Formula, Space group, Theory, Remark, net magnetization [Bohr magnetons per atom]
calcium vanadium nitride (Ca2VN3), C2/c, r2SCAN, -, 0.00
pyrochlore O7Sn2Ta2, -, r2SCAN+rVV10, -, 0.00
CoFeNi2Rh3Zn3, R3m, r2SCAN, -, 0.77
Hf6Ta2PbSnB14, P3m1, r2SCAN, -, 0.00
Rh2Au3Zn3, Pmma, r2SCAN, -, 0.00
cobalt indium gallium oxide (CoInGaO4), P2/m, HSE06, -, 0.00
calcium yttrium hafnium selenide (CaY2HfSe6), Fdd2, r2SCAN+rVV10, -, 0.00
copper tungsten oxide (Cu3WO6), Pa-3, r2SCAN+U, -, 0.00
scandium niobium carbide (Sc2Nb2C3), R-3m, r2SCAN, -, 0.00
calcium gallium aluminum oxide (CaGaAl3O7), C2, HSE06, -, 0.00
thallium tungsten oxide (Tl2WO4), P-1, r2SCAN, -, 0.00
B14O, R3m, r2SCAN, -, 0.00
Hf(CN2)2, C2/c, r2SCAN, -, 0.00
iridium tin telluride (IrSn2Te), P-3m1, r2SCAN+rVV10, -, 0.00
silver sulfide (Ag2S), Cmcm, r2SCAN+rVV10, -, 0.00
As2CoO7Rb2, P-421m, r2SCAN+U, -, 0.00
AsSb3Te2, P3m1, r2SCAN+D4, -, 0.00
nickel manganese oxide (Ni31MnO32), Pmmm, r2SCAN+U, -, 0.05
Mn4OsPd27 intermetallic, Pm-3m, r2SCAN, the magnetic order is undecided, 0.03
Al3NbO12P2, P2/c, r2SCAN, -, 0.00
Li2H3IO6, P21/m, r2SCAN+rVV10, -, 0.00
calcium lutetium oxide (Ca2Lu2O5), R-3m, r2SCAN+rVV10, -, 0.00
C2LaN9Zr4, R3m, r2SCAN, -, 0.00
calcium zinc germanide (Ca3Zn2Ge3), Cmcm, r2SCAN, -, 0.00
ScTi3Ni3Pt9 intermetallic, C2/m, r2SCAN, -, 0.03
BiC2TaTi2, P63/mmc, r2SCAN, -, 0.00
AuIn intermetallic, P63/mmc, r2SCAN, -, 0.00
Mg9P20PtSi10, I-4, r2SCAN, -, 0.00
C6Hf2InSbZr5, P3m1, r2SCAN, -, 0.00
copper tantalum sulfide (CuTa3S6), Cmc21, r2SCAN, -, 0.00
Ti10Si3B17, Cmcm, PBEsol, -, 0.00
chromium zirconium nitride (Cr4ZrN5), C2/m, r2SCAN, -, 0.00